formula  case  functional  remark  result
In in place of Si at the interface of Sc3Si5(11-20) on Si(001)  1.12×10¹⁴ per cm²  r²SCAN  an idealized interface; this method failed its lab check  E(Si site, bulk Sc₃Si₅) − E(main interface site) -0.13 eV
substitutional S at the Al(001)/Si(001) interface, on the Si site  areal density 1.69 × 10¹⁴ cm⁻²  HSE06  the contact is strongly strained; a lone dopant may differ; an idealized interface; the same calculation in r2SCAN failed its lab check  ΔE vs. main interface site (Si site, Si interior) 2.75 eV; energy for Si-site substitution in the third atomic layer of Si with respect to the main interfacial site 1.85 eV; substitutional impurity energy in the first atomic plane of silicon, referenced to the principal interfacial site 0.00 eV
Si₀.₅Ge₀.₅/Si(110) heterojunction with C on an interfacial Ge or Si site  areal density 1.19 × 10¹⁴ cm⁻²  HSE06  the alloy is an ordered stand-in  ΔE vs. main interface site (Si site, Si interior) 0.09 eV; ΔE (substituting for Si in Si atomic layer 2, relative to the main interface site) 0.03 eV; substitutional impurity energy in the first atomic plane of silicon, referenced to the principal interfacial site 0.00 eV; E(Ge site, bulk Si₀.₅Ge₀.₅) − E(main interface site) 0.12 eV
W in place of Ti at the interface of TiC(111) on 4H-SiC(000-1)  3.05×10¹⁴ per cm²  r²SCAN  an idealized interface; this method failed its lab check on Si and Ge  energy of the impurity replacing Ti in the third atomic layer of TiC with respect to the main interface site 0.00 eV; E(Ti site, bulk TiC) − E(main interface site) -0.27 eV
interfacial W_Ni in NiSi(001)/Si(001)  areal density 1.12 × 10¹⁴ cm⁻²  HSE06  the contact is strongly strained; a lone dopant may differ; an idealized interface; the same calculation in r2SCAN failed its lab check  energy of the impurity replacing Ni in the third atomic layer of NiSi with respect to the main interface site 0.00 eV; E(Ni site, bulk NiSi) − E(main interface site) 1.69 eV
substitutional Bi on the P site at the In₀.₅Al₀.₅P/In₀.₅Ga₀.₅P(001) interface  areal density 1.55 × 10¹⁴ cm⁻²  HSE06  -  E(P site, bulk In₀.₅Ga₀.₅P) − E(main interface site) 0.00 eV; energy of the impurity replacing P in the third atomic layer of In₀.₅Ga₀.₅P with respect to the main interface site 0.00 eV; energy on the P site in the first atomic layer of In₀.₅Ga₀.₅P relative to the main interface site 0.10 eV; E(P site, bulk In₀.₅Al₀.₅P) − E(main interface site) 0.19 eV
Pt in place of Mo at the interface of MoSi2(001) on Si(110)  1.59×10¹⁴ per cm²  HSE06  the contact is strongly strained; a lone dopant may differ; an idealized interface; the same calculation in r2SCAN failed its lab check  ΔE (substituting for Si in Si atomic layer 2, relative to the main interface site) 0.45 eV; relative energy (Mo site in the 2nd atomic layer of MoSi₂ vs. main interface site) 0.00 eV; E(Mo site, bulk MoSi₂) − E(main interface site) 1.56 eV
Sn in place of Ge or Si at the interface of Si0.75Ge0.25 on Si(001)  1.69×10¹⁴ per cm²  r²SCAN  the alloy is an ordered stand-in  relative energy (Ge site in the 2nd atomic layer of Si₀.₇₅Ge₀.₂₅ vs. main interface site) 0.01 eV; E(Si site, bulk Si₀.₇₅Ge₀.₂₅) − E(main interface site) 0.01 eV
C substituting for Ge or Si at the interface of Ge grown on Si₀.₂₅Ge₀.₇₅(001)  areal density 1.59 × 10¹⁴ cm⁻²  r²SCAN  the alloy is an ordered stand-in  E(Ge site, bulk Si₀.₂₅Ge₀.₇₅) − E(main interface site) 0.02 eV; E(Si site, bulk Si₀.₂₅Ge₀.₇₅) − E(main interface site) 0.06 eV; substitutional impurity energy on the silicon site in the sixth atomic plane of Si₀.₂₅Ge₀.₇₅, referenced to the principal interface site 0.05 eV; energy of the impurity replacing Si in the third atomic layer of Si₀.₂₅Ge₀.₇₅ with respect to the main interface site 0.02 eV; relative energy (Ge site in the 2nd atomic layer of Si₀.₂₅Ge₀.₇₅ vs. main interface site) 0.08 eV; relative energy (Si site in the 2nd atomic layer of Si₀.₂₅Ge₀.₇₅ vs. main interface site) 0.01 eV
lanthanum substitution for cobalt at the seven-fold CoSi₂(001)/Si(001) interface  areal density 1.69 × 10¹⁴ cm⁻²  HSE06  another sort of site lies lower; the contact is strongly strained; an idealized interface; the same calculation in r2SCAN failed its lab check  relative energy of the impurity substituting for Co at the interface, referenced to the main interface site 0.00 eV; interfacial interstitial energy relative to the main interface site -0.01 eV; E(Co site, bulk CoSi₂) − E(main interface site) 5.52 eV
tellurium replacing silicon at the interface of C54 TiSi₂(111) on Si(001)  areal density 1.12 × 10¹⁴ cm⁻²  HSE06  an idealized interface; the same calculation in r2SCAN failed its lab check  ΔE vs. main interface site (Si site, Si interior) 2.07 eV; energy for Si-site substitution in the third atomic layer of Si with respect to the main interfacial site 0.35 eV; substitutional impurity energy in the first atomic plane of silicon, referenced to the principal interfacial site 0.00 eV; E(X_Si, bulk C54-TiSi₂) − E(main interface site) 1.20 eV
O interstitial at the interface between C49-TiSi₂(010) and Si₀.₅Ge₀.₅(001)  areal density 1.62 × 10¹⁴ cm⁻²  r²SCAN  another sort of site lies lower; an idealized interface; this method failed its lab check  E_rel of an interstitial in the Si₀.₅Ge₀.₅ interior vs. the main interface site 0.45 eV; interfacial interstitial energy relative to the main interface site 0.00 eV; E_bulk − E_interface for a substitutional dopant on the Si site of C49-TiSi₂, with E_interface taken at the main interface site 2.36 eV; energy cost of moving the impurity from the main interface site to an interstitial site in bulk C49-TiSi₂ 2.76 eV
S in place of Si at the interface of NiSi(101) on Si(111)  1.95×10¹⁴ per cm²  r²SCAN  an idealized interface; this method failed its lab check  ΔE (interstitial in Si bulk minus main interface site) 3.08 eV; ΔE vs. main interface site (Si site, Si interior) 3.07 eV; energy for Si-site substitution in the third atomic layer of Si with respect to the main interfacial site 2.34 eV; substitutional impurity energy in the first atomic plane of silicon, referenced to the principal interfacial site 2.03 eV; energy on the Si site in the first atomic layer of NiSi relative to the main interface site 0.00 eV; relative energy of the impurity substituting for Si at the interface, referenced to the main interface site 0.96 eV
F in place of O at the interface of Au(001) on β-Ga2O3(100)  2.83×10¹⁴ per cm²  HSE06  a lone dopant may differ; an idealized interface; the same calculation in r2SCAN failed its lab check on Si and Ge  energy cost of moving the impurity from the main interface site to a substitutional O site in the bulk of β-Ga₂O₃ 0.86 eV; relative energy of the substitutional impurity on the O site in the 5th atomic layer of β-Ga₂O₃ (main interface site = 0) 0.71 eV; energy of the dopant on an O site in the first atomic layer of beta-Ga₂O₃, measured from the main interface site 0.00 eV
S substituting for Si at the WSi₂(110)/Si(001) interface  areal density 1.12 × 10¹⁴ cm⁻²  r²SCAN  an idealized interface; this method failed its lab check  ΔE vs. main interface site (Si site, Si interior) 2.28 eV; energy at the substitutional site in the seventh Si atomic layer relative to the main interface site 2.06 eV; energy for Si-site substitution in the third atomic layer of Si with respect to the main interfacial site 0.66 eV; ΔE (substituting for Si in Si atomic layer 2, relative to the main interface site) 0.51 eV; substitutional impurity energy in the first atomic plane of silicon, referenced to the principal interfacial site 0.13 eV; energy on the Si site in the first atomic layer of WSi₂ relative to the main interface site 0.00 eV
Cd in place of Al, Ga or In at the interface of In0.5Al0.5As on In0.5Ga0.5As(001)  1.44×10¹⁴ per cm²  r²SCAN  -  E(In site, bulk In₀.₅Ga₀.₅As) − E(main interface site) 0.10 eV; E(Ga site, bulk In₀.₅Ga₀.₅As) − E(main interface site) -0.02 eV; relative energy when substituting for Ga in the 8th In₀.₅Ga₀.₅As atomic layer (main interface site = 0) -0.02 eV; energy on the In site in the fourth atomic layer of In₀.₅Ga₀.₅As relative to the main interface site 0.12 eV; energy on the Ga site in the fourth atomic layer of In₀.₅Ga₀.₅As relative to the main interface site 0.00 eV; relative energy (Ga site in the 2nd atomic layer of In₀.₅Ga₀.₅As vs. main interface site) 0.01 eV